Computed values

Calculations on an N vacancy near the interface of Si3N4 on the polar faces of Al0.25Ga0.75N (4.0 Å into the amorphous Si3N4 from interface 2, the N face, (000-1), of Al0.25Ga0.75N against Si3N4, at a site bonded to 3 Si) with HISS (remark: one site in one model; the defect moves or rebonds away from this site; the same calculation in HSE06 missed its lab check) yield a defect transition level (+1/-1) above EV of Al0.25Ga0.75N of 3.76 eV.
With RPBE, we obtain for hexagonal tantalum nitride in P-6m2, hexagonal (WC structure, sheared on the (0001) plane in the [1-100] direction, all other stresses zero) a shear stress based on instantaneous area at a shear strain γ of 15.2% of 24.8 GPa and a shear stress based on instantaneous area at a shear strain γ of 17.5% of 23.9 GPa.
Calculations on the gas-phase reaction WCl5(NMe2) → WCl5 + NMe2 with a collision-limit estimate on ωB97M(2)//PBE0-D3(BJ) (remark: not checked against measurements; spin-orbit coupling is treated only roughly) yield a log10 of the upper limit to the high-pressure-limit rate constant (s⁻¹) at 200 °C of -5.2, a log10 of the upper limit to the high-pressure-limit rate constant (s⁻¹) at 300 °C of -1.0 and a log10 of the upper limit to the high-pressure-limit rate constant (s⁻¹) at 400 °C of 2.0.
Calculations on the reaction HCOOH* → HCO* + OH* on Rh(111) precovered with 6.0 CO per nm² (1.01 nm² cell) with RPBE//rev-vdW-DF2 (remark: the barrier may be too high, as the path starts above the reactants' lowest state) yield a transition-state energy relative to the adsorbed reactant of 1.08 eV and a reverse barrier referenced to the products adsorbed separately of 0.47 eV.